First-principles data

Task: estimate the r²SCAN result for tantalum (Ta) (Im-3m, No. 229) (under (110)[1-11] shear, all other stress components relaxed) (remark: not checked against measurements; the structure may change to another form before the highest stress).
Answer: engineering shear strain γm corresponding to the stress maximum 21 %